Calculated properties

HSE06 predicts that Cs2Rb2Mg4Sb3As in I4mm has a calculated VBM–CBM gap of 1.64 eV. LDA gives FeSi2 in Fm-3m (+0.5% biaxial strain in the (111) plane) a D(E) averaged from about 0.2 eV below to about 0.2 eV above EF of 0.863 states/eV per atom and a mean Fermi velocity ⟨vF⟩ of 4.089 10⁵ m/s. LDA gives Al4CO4 in Cmc2_1 (sheared by +2.25% between the [010] and [100] axes) an electron effective mass m* of 0.39 m_0. PET-OMat-S (machine-learned potential) gives Ir4Zn5 in I4/mmm a minimum optical phonon frequency ω_min at the Γ point (imaginary modes negative) of -75.96 cm-1. ωB97X predicts that OsO4 in I-42m has a calculated direct band gap of 9.739 eV. r2SCAN predicts that TiWN in P4/nmm has a cell volume per atom of 11.9 Å3/atom. r2SCAN predicts that Cr3Co4 in I4/mmm has a cell volume per atom of 11.3 Å3/atom. HSE06 predicts that IrCuN4 in Cmmm has a calculated VBM–CBM gap of 0.00 eV. r2SCAN gives Ga7Bi2 in P-31m an enthalpy of formation of 0.25 eV/atom. PBEsol predicts that Ru5Pt2Si2Ge2 in P3m1 (external pressure of 15 GPa) has a cell volume per atom of 13.6 Å3/atom. r2SCAN predicts that CuWS4 in P2/c (external pressure of 2 GPa) has a cell parameter a of 5.264 Å, a unit cell dimension b of 6.947 Å, a c of 5.871 Å, a crystal density of 5.812 g/cm^3, an average distance from each atom to its closest neighbor of 2.291 Å and a minimum first-shell distance around Cu of 2.331 Å. r2SCAN gives Sc2CrAuC in Cmmm (two-up, one-down spin sequence) a D(E) averaged from about 0.4 eV below to about 0.4 eV above EF of 0.453 states/eV per atom, a degree of spin polarisation around EF of 2.63 % and a largest on-site spin moment of 2.259 μB. r2SCAN predicts that WIr in Cmmm (sheared by +3% between the [001] and [100] axes) has a D(E) averaged from about 0.2 eV below to about 0.2 eV above EF of 0.693 states/eV per atom, a mean Fermi velocity ⟨vF⟩ of 4.156 10⁵ m/s, an elastic strain energy of 7.533 meV per atom and a shear stress τ of 5.295 GPa. SG4 predicts that CoPt2Ni3Si6 in P4mm (+1% uniaxial strain along [110]) has a spectral reflectance at 589 nm of 50.17 %, a n at 589 nm of 3.489, an extinction coefficient at 589 nm of 2.803, a n at 193 nm of 1.897 and an extinction coefficient at 193 nm of 2.526. HSEsol predicts that Ba2BiBr in R-3m has a cell volume per atom of 41.7 Å3/atom. rev-vdW-DF2 gives CuGaTe2 in Pm a cell volume per atom of 25.8 Å3/atom. PBEsol gives Sr2LuSbO6 in C2/m an electron effective mass m* of 0.38 m_0. WC gives AgCu2Al4 in Cmmm a D(E) averaged from about 0.2 eV below to about 0.2 eV above EF of 0.300 states/eV per atom. SCAN gives AlSiO3 in P-31m (+1% [1-100] uniaxial strain) a directional harmonic mean hole mass ⟨1/mh*⟩⁻¹ of 0.847 m_0. PBEsol gives Nb2Os3Sn2 in R3m (-3% uniaxial strain along [0001]) a spectral reflectance at 589 nm of 55.85 %, a n at 589 nm of 5.612, an extinction coefficient at 589 nm of 2.670, a n at 193 nm of 1.478 and an extinction coefficient at 193 nm of 2.508. PBEsol+SOC gives MnFeSi2 in Fm-3m a D(E) averaged from about 0.2 eV below to about 0.2 eV above EF of 0.766 states/eV per atom. PBEsol gives Mg2SbAs3 in Cmc21 (at 0.5 GPa) a calculated VBM–CBM gap of 0.45 eV. mBEEF predicts that Mn2Fe3Sn3 in Pmmm (remark: doubtful: it includes the strain energy of another functional's geometry) has an enthalpy of formation of 0.10 eV/atom. PET-OMat-S (machine-learned potential) predicts that Mo2WGe2 in P4/mbm has an enthalpy of formation of 0.17 eV/atom.